Bi8Te3 (space group R-3m)
functional: DFT-LDA
remark: doubtful: it includes the strain energy of another functional's geometry
ΔE_f: -0.08 eV per atom

trigonal HfMo₃Se₂Te₆ (space group #156)
functional: HSE06 hybrid DFT
remark: doubtful: it includes the strain energy of another functional's geometry
ΔE_f: -0.53 eV per atom

monoclinic SnGe₄Si₇ (space group #8)
functional: DFT-LDA
remark: doubtful: it includes the strain energy of another functional's geometry
ΔE_f: 0.06 eV per atom

tetragonal Hf₂NbGe₂ (space group #127)
functional: TPSS
ΔE_f: -0.75 eV per atom